| crystal | symmetry | system | theory | (S²σ/τ)_max at room temperature subject to abs(S) ≥ 100 μV/K [×10¹⁰ W/(m K² s)] |
|---|---|---|---|---|
| InCaBr3 | Cmcm | n-type carriers | HSE06 with spin–orbit coupling | 3.8 |